DFT results

At the PBEsol level, the (100) surface of Sr4Sb2O (space group I4mm) (7.4 Å film) shows an electron work function of 3.10 eV.
According to optB88-vdW, Hf incorporated on the Ti sublattice (Hf(Ti)) in Ti2PS2 (space group R-3m) (on 1 of 14 sublattice sites) (remark: doubtful: it includes the strain energy of another functional's geometry) has a substitutional energy of -0.55 eV.
According to HSE06, the (100) face of Ga3NAsSb (space group Imm2) (11.2 Å thick film) has an ionization potential of 4.65 eV.
At the MS-B86bl level, a neutral Zn-on-Hf antisite defect (Zn(Hf)) (next to 8 Zn) in Hf4IrZn3 (space group Pmmm) (32-atom host supercell, chemical potentials taken from the elemental phases) (remark: doubtful: it includes the strain energy of another functional's geometry) shows a formation energy of 0.55 eV.
At the HSE06 level, Ir substituting for Rh in WRh3 (space group P63/mmc) (1 in 18) shows a substitutional energy of -0.12 eV.
According to PBEsol, Ta incorporated on the Sc sublattice (Ta(Sc)) (next to 2 In, 2 Mg and 8 Sc) in MgSc6In (space group P4/mmm) (on 1 of 24 sublattice sites) has an average DOS within approximately ±0.4 eV of the Fermi level of 1.400 states/eV per atom.
According to PET-OMat-S (machine-learned potential), Si incorporated on the Ga sublattice (Si(Ga)) in Na3GaI4 (space group I4/mmm) (on 1 of 4 sublattice sites) has a substitutional energy of 2.55 eV.
At the PBEsol+D3(BJ) level, RbKCl2 (space group Fm-3m) shows a calculated largest gap near E_F of 4.793 eV and a calculated occupied-unoccupied gap of 4.793 eV.
According to r2SCAN+SOC, LaAg2Zn (space group R-3m) (remark: doubtful: it includes the strain energy of another functional's geometry) has a formation energy from the elements of -0.24 eV/atom.
According to r2SCAN, the neutral P vacancy (V(P)) (site 1 of 2) in Al5P3Sb2 (space group Imm2) (50-atom host supercell, chemical potentials taken from the elemental phases) has a formation energy of 4.07 eV.
At the PBEsol level, the (11-20) surface of CaPdAgZn (space group R3m) (6.6 Å film) shows an electron work function of 3.97 eV.
At the HSE03 level, Ta2NbW5Ge2Si14 (space group Amm2) (near configuration) (remark: doubtful: it includes the strain energy of another functional's geometry) shows a pairwise interaction energy ΔE_int (positive = repulsive) of 0.032 eV.